Computed values

Within HSE06, an H interstitial near where Al$_{2}$O$_{3}$ meets the (110) face of In$_{0.5}$Ga$_{0.5}$As (8.0 Å into the In0.5Ga0.5As from interface 2, the lower (110) face of In0.5Ga0.5As against Al2O3, bonded to 1 As at charge +1, bonded to 1 Ga at charge -1) (remark: one site in one model; one charge is only metastable; this method missed its lab check) is found to have a trap energy E$_{T}$ − E$_{V}$ for the +1/-1 transition, with respect to the a-Al$_{2}$O$_{3}$ valence band of 4.07 eV and an E$_{CBM}$(a-Al$_{2}$O$_{3}$) − ε(+1/-1) of 1.37 eV.

interstitial O near the interface of amorphous Al2O3 on amorphous SiO2 (5.5 Å into the amorphous Al2O3 from interface 2, bonded to 1 O at charge +2, bonded to 2 Al at charge -2) was studied in TASK (remark: one site in one model; includes a wider rearrangement of the stack; the defect moves or rebonds away from this site; not converged with the cell's size; its depth differs with its charge; the same calculation in HSE06 missed its lab check), where its trap energy E$_{T}$ − E$_{V}$ for the 0/-2 transition, with respect to the a-Al$_{2}$O$_{3}$ valence band equals 1.38 eV.

Within HSE06, N on O's site near the interface of amorphous Al2O3 on amorphous In3GaZn2O8 (0.2 Å into the amorphous Al2O3 from interface 1, at a site bonded to 3 Al) (remark: one site in one model; a metastable level; this method missed its lab check) is found to have a trap energy E$_{T}$ − E$_{V}$ for the 0/-1 transition, with respect to the a-Al$_{2}$O$_{3}$ valence band of 1.23 eV and an E$_{CBM}$(a-Al$_{2}$O$_{3}$) − ε(0/-1) of 4.21 eV.